Computed values

When the reaction La* + F* + HI(g) → LaI* + HF(g) at a top La atom (originally bonded to 9 F) on (0001) LaF3 (cell area 1.33 nm²) is calculated with HSE06-D3(BJ)//r2SCAN+rVV10 (remark: not checked against measurements), the reaction energy of the ligand's uptake is -0.43 eV.
We ran HSE06-D3(BJ)//r2SCAN+rVV10 on the reaction AlCl* + F* + SiCl4(g) → AlCl2* + SiFCl3(g) at a top Al atom (originally bonded to 3 F and 3 O) on fluorinated α-phase Al2O3(0001) with 10.2 F per square nanometre (after surface restructuring, in a cell of 1.37 nm²) (remark: not checked against measurements; a state may be metastable; the starting site has a lower form; the surface has many rebuilt forms, and lower ones may exist) and found that its reaction energy of the ligand's uptake is -0.16 eV.